GGA-PBEsol predicts that the (001) Ca₄PtAu surface in C2/c, #15 (8.2 Å thin film) has a surface energy of 0.75 J/m2.
HISS predicts that the (110) ZnInSn surface in F4̄3m, #216 (13.9 Å thin film) (remark: doubtful: it includes the strain energy of another functional's geometry) has a surface energy of 0.47 J/m2.
r2SCAN+D3(BJ)-ATM gives the (110) Ti₂Rh surface in I4/mmm, #139 (8.6 Å thin film) a surface energy of 2.54 J/m2.
r²SCAN predicts that the (100) UPd₂Ge₂ surface in I4/mmm, #139 (4.1 Å thin film) (remark: not the ground state; doubtful: it includes the strain energy of another functional's geometry) has a surface energy of 1.30 J/m2.
BEEF-vdW gives the (001) RbNaCdO₂ surface in C2/c, #15 (7.2 Å thin film) (remark: doubtful: it includes the strain energy of another functional's geometry) a surface energy of 0.45 J/m2.
GGA-PBEsol predicts that the (110) Ag₄Zn₂Ga₅ surface in C2/m, #12 (8.7 Å thin film) has a surface energy of 0.79 J/m2.
vdW-DF-cx predicts that the (100) Ru₃CoAl₄ surface in I4/mmm, #139 (6.2 Å thin film) (remark: doubtful: it includes the strain energy of another functional's geometry) has a surface energy of 2.79 J/m2.
optB88-vdW predicts that the (100) surface of HfZrAs2S2 in Imm2 (7.1 Å film) (remark: doubtful: it includes the strain energy of another functional's geometry) has a surface energy of 1.48 J/m2.